According to r2SCAN, WFeGe [F-43m] has a formation energy per atom of 0.04 eV atom⁻¹.
According to r2SCAN, PbZnF6 [R-3] has a theoretical energy band gap of 2.55 eV.